Calculated properties

rev-vdW-DF2 predicts that H4CuO2Cl2 (Pmna) (at 7.5 GPa) has a max. atomic spin moment m$_{s}$ of 0.588 Bohr magnetons.
MS0 predicts that CeBr$_{3}$ (cerium bromide) (P6$_{3}$/m, hexagonal) has a max. atomic spin moment m$_{s}$ of 0.914 Bohr magnetons.